Q: What does r2SCAN+rVV10 give for the (110) facet of intermetallic Ti₂CrZn (space group P4/mmm) (6.5 Å thick film)?
A: The specific surface energy is 2.54 J/m2.

Q: What does r2SCAN+SOC give for the (0001) facet of platinum telluride Pt₂Te (space group P6₃/mmc) (13.0 Å thick film)?
A: The specific surface energy is 2.02 J/m2.

Q: What does PBEsol give for the (100) facet of hafnium gold nitride HfAuN (space group I4/mmm) (7.7 Å thick film)?
A: The specific surface energy is 1.62 J/m2.

Task: estimate the PET-OMat-S (machine-learned potential) result for the (100) facet of intermetallic Ag₅Sn (space group Cmmm) (4.2 Å thick film).
Answer: specific surface energy 0.73 J/m2

Q: What does CHGNet 0.3.0 (machine-learned potential) give for the (001) facet of intermetallic GdBi (space group Fm3̄m) (12.6 Å thick film)?
A: The specific surface energy is 0.25 J/m2.

Task: estimate the PET-OMat-S (machine-learned potential) result for the (110) facet of intermetallic Co₃Ga₂Al (space group P4/mmm) (6.0 Å thick film).
Answer: specific surface energy 1.60 J/m2

Task: estimate the LDA result for the (110) facet of intermetallic WIr (space group P4/mmm) (7.8 Å thick film) (remark: doubtful: it includes the strain energy of another functional's geometry).
Answer: specific surface energy 3.95 J/m2

Q: What does r2SCAN give for the (112̄0) facet of cesium potassium gold arsenide Cs₃K₂AuAs₂ (space group R3̄m) (14.9 Å thick film)?
A: The specific surface energy is 0.34 J/m2.

Q: What does HSE06 give for the (100) surface of SrLaSi4 (space group I-4m2) (4.4 Å film) (remark: doubtful: it includes the strain energy of another functional's geometry)?
A: The specific surface energy is 1.01 J/m2.

Task: estimate the PBEsol result for the (101) facet of intermetallic Fe₄Co₃ (space group I4/mmm) (8.3 Å thick film).
Answer: specific surface energy 3.02 J/m2

Task: estimate the HSE06 result for the (010) facet of magnesium cadmium selenide Mg₂CdSe₃ (space group Cc) (12.7 Å thick film).
Answer: specific surface energy 0.41 J/m2

Q: What does PET-OMat-S (machine-learned potential) give for the (110) surface of MgTiCuIn (space group P4mm) (8.5 Å film)?
A: The specific surface energy is 1.04 J/m2.

Q: What does r2SCAN+SOC give for the (101) facet of intermetallic SrCa₂Au₃ (space group P4/mmm) (10.3 Å thick film)?
A: The specific surface energy is 0.86 J/m2.

Task: estimate the r2SCAN+SOC result for the (100) facet of CaPtSiGe₂ (space group I4mm) (17.4 Å thick film) (remark: doubtful: it includes the strain energy of another functional's geometry).
Answer: specific surface energy 0.82 J/m2

Q: What does r2SCAN+D3(BJ)-ATM give for the (010) facet of Zr₂N₂O (space group C2/m) (8.5 Å thick film)?
A: The specific surface energy is 1.43 J/m2.

Task: estimate the HISS result for the (112̄0) facet of hafnium tantalum niobium carbide HfTa₂NbC₄ (space group R3m) (6.3 Å thick film) (remark: doubtful: it includes the strain energy of another functional's geometry).
Answer: specific surface energy 3.83 J/m2

Q: What does PBEsol give for the (101) facet of barium scandium arsenide BaScAs (space group P4/nmm) (15.9 Å thick film)?
A: The specific surface energy is 0.89 J/m2.

Task: estimate the vdW-DF3-opt1 result for the (112̄0) facet of beryllium cadmium mercury sulfide BeCdHgS₃ (space group P3m1) (7.8 Å thick film) (remark: doubtful: it includes the strain energy of another functional's geometry).
Answer: specific surface energy 0.30 J/m2

Q: What does PBEsol give for the (100) surface of Ru2NiCuAl4 (space group I4mm) (8.0 Å film)?
A: The specific surface energy is 2.13 J/m2.

Task: estimate the HSE06 result for the (110) facet of barium calcium zinc arsenide BaCaZnAs₂ (space group Cmc2₁) (8.4 Å thick film).
Answer: specific surface energy 0.82 J/m2

Task: estimate the PBEsol result for the (001) facet of CsBF₄ (space group Pnma) (11.5 Å thick film).
Answer: specific surface energy 0.09 J/m2

Q: What does r2SCAN give for the (010) surface of Sc4BBr3Cl2 (space group C2/m) (7.2 Å film)?
A: The specific surface energy is 0.93 J/m2.

Q: What does HSEsol give for the (010) facet of silver mercury indium sulfide AgHg₂InS₄ (space group Cm) (10.3 Å thick film) (remark: doubtful: it includes the strain energy of another functional's geometry)?
A: The specific surface energy is 0.31 J/m2.

Task: estimate the r2SCAN+SOC result for the (100) facet of calcium iridium platinum silicide CaIrPtSi₂ (space group P4/nmm) (6.1 Å thick film).
Answer: specific surface energy 1.58 J/m2